Computed values

crystal	space group	case	theory	remark	spin-spin dipolar zero-field splitting parameter D [MHz]	magnitude of the zero-field splitting parameter E (spin-spin contribution only) [MHz]
4H-SiC	P63mc	Cl on C's site next to a vacancy of Si, 4H polytype, charge +1, spin 1, on the hexagonal site of Si and the quasi-cubic site of C, about Cs symmetry	PBEsol on HSE06 geometries	such values missed their lab check; not corrected for spin contamination	1634	186
cubic diamond (C)	-	Mg at a substitutional site, net charge +1, spin state S = 3/2, defect symmetry ~Td	PBEsol on HSE06 geometries	such values missed their lab check; not corrected for spin contamination; values under 150 MHz may be the supercell's	0.00	0.00
quartz (O₂Si)	P3₂21	C substituting for O neighboring Ge substituting for Si, net charge 0, spin quantum number 1, approx. C1 local symmetry	DD-PBE0 on HSE06 geometries	such values missed their lab check; not corrected for spin contamination	24833	441
diamond cubic Si	-	Mg at a substitutional site, net charge +1, spin state S = 3/2, defect symmetry ~Td	DD-PBE0 on HSE06 geometries	such values missed their lab check; not corrected for spin contamination; values under 150 MHz may be the supercell's	0.00	0.00